Calculated properties

Formula; Case; Functional; Remark; Voronoi atomic spin population ρ [electrons]
silicon-I; complex of carbon in an interstitial position and tin at a substitutional site, charge +1, spin 1/2, about Cs symmetry, nucleus: Si with 1 C at 1.82 Å and 3 Si at 2.34 to 2.40 Å, 1.82 Å from the atom with the most spin; PBEsol on HSE06 geometries; sensitive to the k-mesh; 0.020